Within PBE+D3(BJ), W2HfVS8 [Pmm2] is found to have an electronic DOS in a window of about ±0.4 eV centered on the Fermi energy of 0.465 states/eV per atom.